Calculated properties

compound  space group  system  functional  bond length N-N (at the defect) [Å]  net spin moment [μB]
wurtzite AlN  P63mc  Sc on Al's site next to interstitial N, charge 0, Cs symmetry  r2SCAN meta-GGA  1.352  1